Crystal  Symmetry  System  Theory  Magnetic moment [μB/atom]
NiPtFe$_{4}$  Cmmm  +1.6% biaxial strain in the (001) plane  MVS  2.09